Computed values

[r2SCAN+D3(BJ)] Pb2BaI6 (space group R-3m), neutral iodine on the lead site (I_Pb), calculated in a cell of 36 atoms: total spin magnetic moment of the cell = 1.002 μB, largest single-site spin moment (m_max) = 0.308 μB